Simulation summary

* fluorinated (111)-oriented slab of bixbyite In2O3 with 3.4 × 10¹⁴ fluorine atoms per cm², top In atom (originally bonded to 3 O and 3 F) carrying 2 tfac (the surface has 2 F fewer; tfac = trifluoroacetylacetonate), 1.78 nm² surface cell: r²SCAN+rVV10 (remark: a state may be metastable) Bader charge of the In atom 1.99 e, total Bader charge of the ligands -1.49 e, outward displacement of the In atom 0.08 Å, length of the In atom's shortest bond to the surface 2.09 Å, number of the In atom's remaining bonds to the surface 4
* InF3(01-12) facet, top In atom (originally bonded to 6 F) carrying 3 SCH3 (the surface has 3 F fewer), 1.17 nm² surface cell: r²SCAN+rVV10 (remark: a state may be metastable) Bader charge of the In atom 1.80 e, total Bader charge of the ligands -1.07 e, outward displacement of the In atom 0.36 Å, length of the In atom's shortest bond to the surface 2.08 Å, number of the In atom's remaining bonds to the surface 3